Calculated properties

Q: What does a mean-field microkinetic model on r2SCAN+rVV10//rev-vdW-DF2 (worse than guessing on published processes) give for molybdenum thermal ALD on Mo(110), precursor Mo(CO)6, second reactant O3, third reactant H2 (doses: 10 Pa for 2 s then 100 Pa for 10 s then 100 Pa for 10 s, with 5 s purges) (remark: this model missed its lab check; the model has no sink for the precursor's carbon, so any that stays limits growth; saturation is unsure, as dense layers rebuild the surface; unlimited, CVD-like growth from an endless supply of gas, with solid MoO2 favoured)?
A: The net GPC (Mo, 200 °C) is 10 atoms/nm².

Task: estimate the a mean-field microkinetic model on rev-vdW-DF2 (worse than guessing on published processes) result for the Mo3Si film grown by thermal ALD from successive Mo(CO)6, SiH4 and H2 exposures, in that order, on Si-terminated Mo3Si(110) (doses: 10 Pa for 2 s then 100 Pa for 10 s then 100 Pa for 10 s, with 5 s purges) (remark: this model missed its lab check; growth from the precursor alone may be false; the model has no sink for the precursor's carbon, so any that stays limits growth; no growth of Mo3Si; that may be false, as this functional puts deposition too far uphill).
Answer: net GPC (Mo, 100 °C) 0.00 atoms/nm², net GPC (Si, 100 °C) 0.00 atoms/nm², net GPC (Mo, 200 °C) 0.00 atoms/nm², net GPC (Si, 200 °C) 0.00 atoms/nm², net GPC (Mo, 300 °C) 0.0050 atoms/nm² and net GPC (Si, 300 °C) 0.010 atoms/nm²